Calculations on the initial uptake of bis(ethylcyclopentadienyl)ruthenium with no inhibitor on amorphous MoO3 with 4.1 OH per nm² (a model of molybdenum's native oxide) versus methylated amorphous SiO2 (a model of SiOCH), with 2.8 Si-CH3 and 1.4 OH per nm² (precursor at 10 Pa) with transition-state theory on optB88-vdW//r2SCAN+rVV10 (no better than guessing on published processes) (remark: r2SCAN+rVV10 missed its lab check on sticking probabilities; first steps on ideal surfaces, not a film's selectivity; one patch of a glass that a learned potential made; the slab may have a lower form; this approach missed its lab check on selectivity; uptake on SiOCH may be too high) yield a log10 of the uptake rate on oxidised Mo over that on SiOCH at 350 °C of 9.2.